Simulation summary

Task: estimate the DFT-r2SCAN result for trigonal Ga₄V₂O₉ in #165.
Answer: net spin moment 0.0 μB per atom

Task: estimate the DFT-r2SCAN result for cubic ScCoGa₃ in #221.
Answer: net spin moment 0.1 μB per atom

Task: estimate the DFT-r2SCAN result for monoclinic Mg₃Se₂S in #9.
Answer: net spin moment 0.0 μB per atom

Task: estimate the DFT-r2SCAN result for cubic CdMn₄Se₈ in #216.
Answer: net spin moment 1.1 μB per atom

Task: estimate the DFT-r2SCAN result for Y3Te2 in R-3m (remark: the magnetic order is undecided).
Answer: net spin moment 0.0 μB per atom

Task: estimate the DFT-r2SCAN result for tetragonal VSeCl in #119.
Answer: net spin moment 0.7 μB per atom

Q: What does HSEsol give for rhombohedral Ga₄SnSe₈ in #160?
A: The net spin moment is 0.0 μB per atom.

Q: What does r²SCAN+rVV10 give for orthorhombic Cs₂Ce₂Te₅ in #64?
A: The net spin moment is 0.0 μB per atom.

Task: estimate the DFT-r2SCAN result for monoclinic La₃YSc₄O₁₂ in #6.
Answer: net spin moment 0.0 μB per atom

Task: estimate the DFT-HSE06 result for tetragonal Rb₃CuO₂ in #92.
Answer: net spin moment 0.0 μB per atom

Task: estimate the r²SCAN+U result for triclinic Ca₆YMn(BO₃)₆ in #2 (remark: the magnetic order is undecided).
Answer: net spin moment 0.1 μB per atom

Q: What does DFT-r2SCAN give for cubic Bi₁₂ZnO₂₀ in #197 (remark: the magnetic order is undecided)?
A: The net spin moment is 0.0 μB per atom.